1. C11H11N3O2S (P-1): r2SCAN+rVV10 C11 18.2 GPa, C12 9.9 GPa, C13 8.8 GPa, C22 20.1 GPa, C23 11.2 GPa, C33 18.1 GPa